When F atom on Si-terminated IrSi(011) with axes b < a < c and an existing F coverage of 10.2 nm⁻² (1.57 nm² cell) is calculated with rev-vdW-DF2 (remark: the surface itself rearranges; the layer rearranges into a lower form than its reference; an adsorbed state may be short-lived; the layer has a lower arrangement that the search missed; the search may have missed a lower arrangement of the layer; may include a further rebuilding of the surface), the shortest bond from adsorbate F to surface Si is 1.60 Å.

We ran rev-vdW-DF2 on WOF4(ads) on Si-terminated t-WSi2(112) (O precoverage = 12.1 nm⁻²) (1.24 nm² cell) (remark: the surface itself rearranges; an adsorbed state may be short-lived; it may split as it lands; may include a further rebuilding of the surface) and found that its shortest bond from adsorbate F to surface Si is 1.74 Å, its longest W-F bond length within the adsorbate is 2.19 Å and its W-O bond length within the adsorbate is 1.68 Å.